First-principles data

Crystal; Symmetry; Case; Functional; Remark; Surface energy [J/m2]; expt.
bct Sn; #139; (001) surface; r2SCAN meta-GGA; -; 0.10; Sn (I41/amd): mean surface energy = 0.685 J/m² (in Sn vapour, wire stretching)
tetragonal Mg2Cd2Te3Se; #115; (112) surface; r2SCAN+rVV10; -; 0.54; -
orthorhombic CuCrTeO6; #34; (010) surface; r2SCAN+U; -; 0.85; -
tetragonal Sr5Sn2Bi; #140; (112) surface; r2SCAN+rVV10; -; 0.69; -
monoclinic LuBi3Ta12O36; #8; (010) surface; r2SCAN meta-GGA; perhaps lowered by a distortion; 0.96; -
Zr3Ni3C; Fd-3m; (211) surface, no spin; r2SCAN meta-GGA; -; 2.14; -
tetragonal Ag2BeSiSe4; #82; (110) surface; r2SCAN meta-GGA; -; 0.53; -
monoclinic YAl3N4; #8; (010) surface; r2SCAN meta-GGA; -; 1.22; -
orthorhombic MgTi2N3; #62; (010) surface; r2SCAN meta-GGA; -; 1.28; -
tetragonal BaAuSn3; #107; (110) surface; r2SCAN meta-GGA; -; 0.57; -
hexagonal Mg2PtAl; #194; (0001) surface; r2SCAN meta-GGA; -; 0.88; -
monoclinic CaSiO3; #15; (010) surface; r2SCAN meta-GGA; perhaps lowered by a distortion; 0.88; -
tetragonal Pt4SeS3; #115; (103) surface; r2SCAN+rVV10; may be polar; 1.20; -
ZrTi2N4; Cmcm; (011) surface; r2SCAN meta-GGA; -; 1.91; -
Fe5Sn; C2/m; (31-1) surface; r2SCAN meta-GGA; -; 1.94; -
rhombohedral ErBiO3; #161; (11-23) surface; r2SCAN meta-GGA; perhaps lowered by a distortion; 0.99; -
rhombohedral ZrTaC2; #166; (10-14) surface; r2SCAN+rVV10; -; 1.97; -
V6Si5; Ibam; (010) surface; DFT (PBEsol); -; 2.34; -
monoclinic Ag2MgGeO4; #7; (101) surface; r2SCAN meta-GGA; may be polar; 0.96; -
CaAl2P2; P63/mmc; (21-30) surface; r2SCAN meta-GGA; -; 0.98; -
VCrGeC; P-3m1; (10-11) surface; r2SCAN meta-GGA; -; 1.91; -
tetragonal CuAu8; #139; (110) surface; r2SCAN meta-GGA; -; 0.99; -
orthorhombic ZrPtSi; #62; (210) surface; r2SCAN meta-GGA; -; 1.86; -
Zr13Zn2; P-1; (010) surface; r2SCAN meta-GGA; -; 1.82; -